Calculated properties

methylated amorphous SiO2 (a model of SiOCH), with 2.8 Si-CH3 and 1.4 OH per nm², carrying the product of O-H* + MoF6 → O-MoF5* + HF, reaction MoF5* + H2 → MoHF4* + HF, 1.45 nm² cell, gas at 10 Pa | transition-state theory on r2SCAN+rVV10 (remark: not checked against measurements; one patch of a glass that a learned potential made; the slab may have a lower form) | log10 of the site-normalized net reaction rate in s⁻¹ at 150 °C, with competing channels neglected: -16.1 | log10 of the site-normalized net reaction rate in s⁻¹ at 250 °C, with competing channels neglected: -12.6 | log10 of the site-normalized net reaction rate in s⁻¹ at 350 °C, with competing channels neglected: -10.2 | log10 of the site-normalized net reaction rate in s⁻¹ at 450 °C, with competing channels neglected: -8.5